Calculated properties

- monoclinic Ba2SiO4 (space group P2_1/m, no. 11): LAK calculated bandgap energy 4.90 eV
- AgAlS2 (space group P3m1), +1% uniaxial strain along [11-20], other dimensions held: HSE06 calculated bandgap energy 2.84 eV; vs measured: unstrained AgAlS2 (chalcopyrite, I-42d): band gap = 3.13 eV
- orthorhombic Sc2HfNiCu2Al3 (space group Ima2, no. 46): PBEsol calculated bandgap energy 0.00 eV
- tetragonal Ge2Cd2STe3 (space group P4/mmm, no. 123): PBEsol calculated bandgap energy 0.00 eV